First-principles data

Within HSE06 hybrid DFT, germanium incorporated on the gallium sublattice (site 3 of 3) in Sr2Ga3 in C2/c, monoclinic (1 in every 18 substituted) (remark: doubtful: it includes the strain energy of another functional's geometry) is found to have a ΔE_sub of -0.57 eV.
Within r2SCAN+SOC, lithium incorporated on the niobium sublattice in A15 Nb3Pt (1 in every 24 substituted) is found to have a DOS near EF (about ±0.4 eV) of 0.891 states/eV per atom.
Within r2SCAN meta-GGA, MgHg2S3 in Cmc21, orthorhombic is found to have a formation energy from the elements of -0.70 eV atom⁻¹.
A (010)-oriented film of TiRu3Al2 (parent-cubic {110} orientation, thickness of about 13 Å, with replacement of the outermost aluminum by silver) was studied in r2SCAN meta-GGA, where its work function equals 4.63 eV.
Within r2SCAN meta-GGA, In2Al3P3As2 in Imm2, orthorhombic is found to have an orientationally averaged effective hole mass (harmonic average) of 0.268 mₑ.
Neutral copper in an interstitial position in PtPbAsO6 in P312, trigonal (27 atoms/cell) was studied in r2SCAN meta-GGA, where its greatest distance moved by any host atom equals 0.187 Å.
The (11-20) surface of Cr2NbMoN4 in P3m1 (4.2 Å film) was studied in r2SCAN meta-GGA, where its work function equals 3.96 eV.
Within MS0, a neutral Nb-on-Zr antisite (site 2 of 2) in Zr2Ti3NbN6 in P3m1 (48-atom cell, from the pure elements) (remark: doubtful: it includes the strain energy of another functional's geometry) is found to have a defect formation enthalpy ΔHf of 1.27 eV.
Ta2MoN3 in P-62m was studied in DFT-LDA (remark: doubtful: it includes the strain energy of another functional's geometry), where its formation energy from the elements equals -1.28 eV atom⁻¹.
The (100) surface of ScHfIr2 in I4/mmm (6.6 Å film) was studied in HSE06 hybrid DFT, where its calculated band gap equals 0.00 eV.
Within r2SCAN meta-GGA, silicon incorporated on the carbon sublattice in Mo2BC in Cmcm, orthorhombic (1 in every 8 substituted) is found to have a DOS near EF (about ±0.4 eV) of 0.374 states/eV per atom.
Within DFT (PBEsol), Te substituting for Br (site 2 of 2) in Cs4HClBr2 in P2/m (1 in 8) is found to have a net μ_spin per cell of 1 Bohr magnetons and a highest spin magnetic moment among all atomic sites of 0.546 Bohr magnetons.
Within r2SCAN+rVV10, neutral fluorine in an interstitial position in TaW4S9Te in R3m, rhombohedral (45-atom supercell, elemental reference states) (remark: doubtful: the cells may differ in a second way, such as a distortion that only some of them made, so their differences needn't come from the stated change) is found to have a defect formation enthalpy ΔHf of -0.83 eV.
Within r2SCAN meta-GGA, a neutral vacancy on the indium sublattice (site 2 of 3) in CaAg6In6 in C2/m, monoclinic (26 atoms/cell) is found to have a DOS near EF (about ±0.4 eV) of 0.344 states/eV per atom.
The (100) facet of LaCuO3 in P21/c, monoclinic (12.8 Å thick) was studied in r2SCAN meta-GGA, where its ionization potential equals 4.48 eV.
The (101) facet of BiTeS2O in P4/nmm, tetragonal (11.3 Å thick) was studied in r2SCAN meta-GGA, where its average nearest-neighbor distance ⟨dNN⟩ equals 2.389 Å, its height difference between the highest and lowest nuclei in the film equals 9.734 Å and its separation of the closest pair of atoms equals 2.138 Å.